DFT results

[DFT-PBEsol] hydroxylated α-cristobalite SiO2(101) (single silanols, 4.9 OH/nm²), band of the Si-O stretch of OH bonded to Hf and Si (mixed with the torsion of OH bonded to Si; 2 modes per cell) at the reacting site before the step Hf-O-H* + GaMe3 → Hf-O-GaMe2* + CH4 (earlier: HfCl4 binds at O-H and loses Cl as HCl, then H2O replaces the grafted group's Cl with OH, releasing HCl (three times)), simulation cell of 1.6 nm² (remark: not checked against measurements): integrated IR absorption intensity per cell, polarised along the surface normal = 55 km/mol